{"formula": "monoclinic HfO2", "sg": "P21/c", "case": "N on O's site, charge 0, spin 1/2, on the O site with 3 Hf at a mean 2.08 Å, about C1 symmetry, nucleus: O with 4 Hf at 2.14 to 2.26 Å, 2.95 Å from the atom with the most spin", "xc": "hybrid DFT (HSE06)", "remark": "this charge is never the stable one", "principal component of A(¹⁷O) with the smallest absolute value [MHz]": -2.70, "intermediate-magnitude principal value of the ¹⁷O hyperfine tensor [MHz]": -2.75, "¹⁷O principal hyperfine coupling constant (largest in magnitude) [MHz]": -10.3, "core-polarisation term of the isotropic ¹⁷O HFCC [MHz]": 1.82}